{"formula": "orthorhombic antipolar Hf0.5Zr0.5O2 (space group No. 61, Pbca) containing silicon on 6.25% of its cation sites", "case": "film constrained in plane to the (001) net of the polar phase, biaxially strained by -1%, own lowest-energy orientation, alloy modeled by one Hf15Zr15Si2O64 SQS", "xc": "HSE06 on r²SCAN+rVV10 geometries", "remark": "not checked against measurements; the monoclinic phase is strongly distorted", "energy difference ΔE w.r.t. the monoclinic (m) film [meV per formula unit]": 68.5}